Computed values

Compound, Space group, Case, Functional, Remark, Result
β-Si3N4, -, "Zr_Si defect, charge -1, spin 1/2, about Cs symmetry, nucleus: N with 3 Si at 1.73 to 1.76 Å, 3.16 Å from the atom with the most spin", r²SCAN on HSE06 geometries, in a test radical the isotropic part was over 25% off the all-electron value, ¹⁴N isotropic hyperfine coupling constant 27.4 MHz; ¹⁴N dipolar HFCC A_dip (A∥ = A_iso + 2A_dip) 1.38 MHz
the reaction SiBr3N(CH3)2* → N(CH3)2* + SiBr3* on Si-terminated TiSi(210) (axes b < c < a), -, -, RPBE//rev-vdW-DF2, -, "transition-state level on the energy profile, with the gas-phase reactant as zero 1.75 eV"
activated complex of the bimolecular gas-phase abstraction in which AlH(CH3)2 and CH3 react to form Al(CH3)2 and CH4, -, on the doublet potential energy surface, ωB97X-D3(BJ), -, Al···H separation in the bond undergoing cleavage 1.65 angstrom; Mayer bond index of the breaking Al···H bond 0.66; forming C–H bond length 1.51 angstrom; Mayer bond order (MBO) of the C–H bond being formed 0.33
am-HfO2 with 6.7 F per nm² of surface, -, "reaction HfBr2* + F* + HBr(g) → HfBr3* + HF(g) at a top Hf atom (originally bonded to 5 F and 1 O), 1.19 nm² supercell", rev-vdW-DF2//r²SCAN+rVV10, "not checked against measurements; a state may be metastable; one patch of a glass that a learned potential made; the surface is metastable, as it has a lower form", ligand uptake energy (negative = exothermic) 0.28 eV
the reaction Al(N(CH3)2)2* + TiCl4* → Al(N(CH3)2)2Cl* + TiCl3* on Al-terminated Al3Ti(110), -, -, harmonic transition-state theory on r²SCAN+rVV10//rev-vdW-DF2, the same calculation in rev-vdW-DF2 missed its lab check on barriers; may include the slab's own magnetism, base-10 logarithm of the per-site reverse rate constant in s⁻¹ at 300 °C and unit coverages 5.2
"dimerized silicon (100)-(2×1) whose dimers each carry one hydrogen atom and one OH group, the latter always on the same side of the row", -, "reaction O-H* + MgCp2 → O-Mg(C5H5)* + CpH (first ligand exchange), cell area 1.18 nm²", transition-state theory on rev-vdW-DF2//r²SCAN+rVV10, r2SCAN+rVV10 missed its lab check on barriers; a higher saddle may lie on the way, log10 of the rate constant (s⁻¹) for reaction from the adsorbed state at 100 °C 11.2; log10 of the rate constant (s⁻¹) for reaction from the adsorbed state at 200 °C 11.6; log10 of the rate constant (s⁻¹) for reaction from the adsorbed state at 300 °C 11.8; log10 of the rate constant (s⁻¹) for reaction from the adsorbed state at 400 °C 12.0
an interstitial O2 molecule in amorphous In-Ga oxide (In:Ga = 3:1), -, "at a site beside a void where it rests at charge 0 as a triplet O2 molecule, with O bonded to no metal, and O bonded to no metal", HSE06, "a learned potential made the glass; not checked against measurements, and a related check on crystals missed; one site in one model", correlation energy U including structural relaxation -0.27 eV
electron-attachment-induced fragmentation of vapor-phase WCl3Br2 into WCl2Br2⁻ and neutral Cl, -, -, PBE0-D3(BJ)//ωB97X-D3(BJ), not checked against measurements, thermochemical threshold at 0 K 0.54 eV
Pt(CH3)3 adspecies on the Si-terminated (011) surface of PtSi (cell axes b < a < c), -, -, RPBE//rev-vdW-DF2, "the same calculation in rev-vdW-DF2 missed its lab check; some starts fell apart, so it may be short-lived", formation energy E_f with respect to solid platinum and gaseous CH4 and H2 2.47 eV
4H-SiC, P63mc, "Ti on Si's site next to a vacancy of Si, 4H polytype, charge -3, spin 1/2, on the hexagonal site of Si and the quasi-cubic site of Si, about C1 symmetry, nucleus: Si with 4 C at 1.83 to 1.91 Å, 1.83 Å from the atom with the most spin, the lower in isotropic coupling's size of 2 such", HSE06, the isotropic part lacks core polarization, ²⁹Si A-tensor principal component of least magnitude 29.4 MHz; ²⁹Si hyperfine parameter A2 (principal values ordered by magnitude) 30.5 MHz; largest-magnitude principal component of A(²⁹Si) 32.9 MHz
CoSi2, Fm-3m, "unsupported 3.07-nm-thick nanosheet with (111) faces, made, 30-atomic-layer slab, Si-terminated on both sides, unrelaxed spacing of 0.77 Å to the subsurface Co layer, ordered F adlayer of 8.2 atoms/nm² on the top surface", PBEsol on rescaled r²SCAN geometries, -, density of states at the Fermi energy per conductor atom 0.368 states/(eV atom)
gaseous W(CO)(N2), -, name: carbonyl(dinitrogen)tungsten, B2GP-PLYP-D3(BJ)//ωB97X-D3(BJ), "not checked against measurements; a ground state's spin is unsure; lacks the spin-orbit correction; not a one-electron transition, so may not be a spectrum's first strong band", vertical electron affinity 0.93 eV
alpha-quartz SiO2, P3221, "As on Si's site, in its lowest form at each charge", HSE06, not checked against measurements, "P_min (q = -1, EF at VBM), lowest principal value of the elastic dipole tensor Pij (P > 0 for expansion) 1.1 eV; elastic dipole tensor, middle principal component, q = -1, EF at VBM, positive if the defect expands the lattice 4.0 eV; P1 in the -1 charge state for EF = Ev (elastic dipole principal values ordered P1 ≥ P2 ≥ P3, positive for dilatation of the crystal) 7.8 eV"
"H–Bi pair (neutral atoms, isolated)", -, "lowest-energy state found, classical scattering from the repulsive branch, as a function of c.m. collision energy", scalar-relativistic CCSD(T), not checked against measurements, elastic momentum-transfer cross section Qm at 100 eV 1.33 Å²; elastic momentum-transfer cross section Qm at 300 eV 0.647 Å²; elastic momentum-transfer cross section Qm at 1000 eV 0.250 Å²; elastic momentum-transfer cross section Qm at 3000 eV 0.0907 Å²
CO adsorbed on Rh(111), -, -, r²SCAN+rVV10//rev-vdW-DF2, the same calculation in rev-vdW-DF2 missed its lab check on binding energies; the slab's lower magnetic state isn't used, harmonic Gibbs free energy of adsorption at 10 Pa and 200 °C -1.12 eV; harmonic Gibbs free energy of adsorption at 10 Pa and 300 °C -0.89 eV; harmonic Gibbs free energy of adsorption at 10 Pa and 400 °C -0.65 eV
rhombohedral perovskite LaAlO3, -, "Ge_Al defect, charge +1, atom: O with 1 Ge at 1.89 Å, 1 Al at 1.94 Å and 4 La at 2.55 to 2.90 Å, 1.9 Å from the defect", HSE06 ΔSCF on r²SCAN geometries, such values missed their lab check, O 1s XPS chemical shift relative to the defect-free host 0.53 eV
MFM capacitor of tetragonal (P4mm) KNbO3 (001) with its TiC(001) top and bottom electrodes shorted, -, "16 cation planes thick, ending in NbO2 below and KO above, rock-salt TiC strained to fit the film, abrupt single-domain model, polarized away from the top interface", HSE06 band edges on the r²SCAN+rVV10 line-up, "this method missed its lab check; the electrode is strained by up to 8.1%; sensitive to the k-mesh; carriers spilled into the film in r2SCAN+rVV10, so barriers and fields reflect a pinned band edge, not the interface", Φn (P pointing away from the interface) 0.42 eV; Φn (P pointing toward the interface) -0.26 eV; hole Schottky barrier height with polarization pointing away from the interface 2.48 eV; hole SBH at the interface on the head side of the polarization vector 3.16 eV
reaction Mo(PF3)6(g) + 18 chd(g) → Mo(s) + 18 C6H6(g) + 6 PH3(g) + 18 HF(g), -, "chd: 1,3-cyclohexadiene", ωB97M-V with measured sublimation enthalpies, this method missed its lab check, enthalpy of reaction at 298 K 6.98 eV
In2O3 (amorphous), -, "In atom (neighbours O at 2.06, 2.08, 2.11 and 2.16 Å; nearest metal In at 3.32 Å; 4.98 Å from the defect) at an O vacancy (charge +1; the missing O was bonded to 4 In; nearest metals In at 2.0 Å, In at 2.2 Å, In at 2.3 Å, In at 2.7 Å and In at 3.4 Å)", LAK on r²SCAN geometries, not checked against measurements; a learned potential made the glass; it may ionize in a larger cell; the isotropic part lacks core polarization; this form is never the stable one in HSE06, a_iso(¹¹⁵In) 123 MHz; principal value of A(¹¹⁵In) with the smallest magnitude 121 MHz; principal value of A(¹¹⁵In) with the second-largest magnitude 121 MHz; largest-magnitude principal value of the ¹¹⁵In hyperfine tensor 128 MHz
Cu on Ta's site in amorphous Ta2N, -, mean over sites, r²SCAN, not checked against measurements; a learned potential made the glass; only 1 site gave a value; sites were chosen for an easy hop of the host's atom, Em (hop into adjacent Ta vacancy) 0.27 eV
F solute at the Σ7(21-30)[0001] STGB in hcp Ru, -, one impurity atom per 0.61 nm², RPBE, the same calculation in r2SCAN missed its lab check, "segregation energy at the most stable site, relative to a substitutional site in bulk Ru (negative = favorable segregation) -2.01 eV"
gas-phase ion-pair formation e⁻ + InMe2(GeH3) → InMe(GeH3)⁺ + CH3⁻ + e⁻, -, -, ωB97M-V//ωB97X-D3(BJ), not checked against measurements, thermochemical threshold at 0 K 8.56 eV
amorphous InGaZnO_x (In/Ga/Zn molar ratio 3/1/2), -, "O atom (neighbours Ga at 1.82 Å (which has 4 O), Zn at 1.93 Å (4 O), Zn at 1.97 Å (4 O); 3.84 Å from the defect) at an O vacancy holding one H (charge -1; as H on metal; the missing O was bonded to 2 In and 1 Ga; nearest metals Ga at 1.8 Å, In at 2.2 Å, In at 2.4 Å, Ga at 3.4 Å and Zn at 3.5 Å)", r²SCAN ΔSCF, "not checked against measurements; a learned potential made the glass; it may ionize in a larger cell; metals trap two of the electrons, and in HSE06 such forms are almost never as stable as charge +1; without the cell's charged background, about 0.2 eV higher per unit of positive charge", O 1s binding energy relative to the average for oxygen in the defect-free film -0.26 eV
S-decorated O vacancy near the interface of amorphous Al2O3 on amorphous InGaZnO4, -, "a-InGaZnO4 side of interface 2, d = 0.7 Å", TASK, one site in one model; a metastable level in HSE06; the glass itself may hold the carrier; the same calculation in HSE06 missed its lab check, +1/0 trap level above the valence band edge of amorphous InGaZnO4 0.15 eV
the reaction 3 Rh(Me-amd)(CO)2(g) + 4 SiH4(g) → Rh3Si4(s) + 9/4 HMe-amd(g) + 3/4 CH3NCCH2(g) + 3/4 HCN(g) + 6 CO(g) + 8 H2(g), -, "HMe-amd: N,N'-dimethylacetamidine, Me-amd: N,N'-dimethylacetamidinate", rev-vdW-DF2, "this method missed its lab check, putting depositions too far uphill", "E_elec(products) − E_elec(reactants) -0.14 eV; free energy change of the reaction at 200 °C, 1 bar of each gas -7.20 eV; free energy change of the reaction at 300 °C, 1 bar of each gas -8.53 eV; free energy change of the reaction at 400 °C, 1 bar of each gas -9.87 eV"
the gas-phase dissociative electron attachment e⁻ + GeEt4 → GeEt3 + C2H5⁻, -, -, r²SCAN-D4//ωB97X-D3(BJ), not checked against measurements, thermochemical threshold at 0 K 3.40 eV
gas-phase reaction TeMe(SiMe3) → TeMe + SiMe3, -, -, a collision-limit estimate on CCSD(T)//PBE0-D3(BJ), not checked against measurements; spin-orbit coupling is treated only roughly, log10 of an upper bound on the high-pressure rate constant in s⁻¹ at 200 °C -12.6; log10 of an upper bound on the high-pressure rate constant in s⁻¹ at 300 °C -7.2; log10 of an upper bound on the high-pressure rate constant in s⁻¹ at 400 °C -3.5
"third transition state in the aqueous cleavage of the Si-Si bond of SiHF-Si on an edge of a ten-atom cage cut from silicon and capped with H, as on a (100) face (a cluster model of silicon) by water", -, "3 further explicit waters, in pure water, associative path; at this point: 2 H transfers", ωB97M-V/SMD//B3LYP-D4, -, charge of the central Si in Knizia's intrinsic atomic orbital scheme 1.30 e; IAO charge on the leaving Si -0.22 e
gas-phase ion-pair dissociation e⁻ + NbF3Cl2 → NbF2Cl2⁺ + F⁻ + e⁻, -, -, ωB97M-V//ωB97X-D3(BJ), not checked against measurements, thermochemical threshold at 0 K 9.59 eV
In-substituted wurtzite GaN (8.33% cation-site substitution), -, "single-domain (0001) epitaxial film, -1% biaxial strain, alloy modeled by one Ga44In4N48 SQS", r²SCAN, not checked against measurements, "33 component of the piezoelectric stress tensor e 0.67 C m⁻²; 31 component of the piezoelectric stress tensor e -0.53 C m⁻²; 15 component of the piezoelectric stress tensor e -0.35 C m⁻²; piezoelectric modulus e31,f of a laterally clamped film -0.70 C m⁻²"
clean W(110), -, "Mo(CO)6 adsorbed on a full inhibitor layer of CF3COOH (bound by CF3COOH → C2OF3* + O* + ½ H2; 3.4 per nm²), less one molecule per cell,, surface cell area 1.48 nm², p = 10 Pa", transition-state theory on rev-vdW-DF2//r²SCAN+rVV10, "not checked against measurements; the adsorbed precursor has a lower state, perhaps behind a barrier; with estimated vibrations", "log10 θ_mol,eq (fractional, non-reactive) at 250 °C -5.2"
transition state of the gas-phase oxidative addition Ir(C2H4)(acac) + NH3 → IrH(C2H4)(acac)(NH2), -, singlet path; acac: acetylacetonate, ωB97X-D3(BJ), -, N···H separation in the bond undergoing cleavage 1.51 angstrom; Mayer bond index of the breaking N···H bond 0.33; forming Ir–N bond length 2.05 angstrom; Mayer bond order (MBO) of the Ir–N bond being formed 0.72; forming Ir–H bond length 1.58 angstrom; Mayer bond order (MBO) of the Ir–H bond being formed 0.71